Simulation summary

zinc-blende tantalum carbide, (1 1 0)-oriented surface, slab thickness = 6.7 Å
functional: LDA
remark: doubtful: the gap is so narrow that the bands may be crossed or inverted
calculated smallest valence-to-conduction band gap at the same k-point: 0.148 eV

ScAlN2 in R-3m
functional: HSE06
calculated smallest valence-to-conduction band gap at the same k-point: 3.935 eV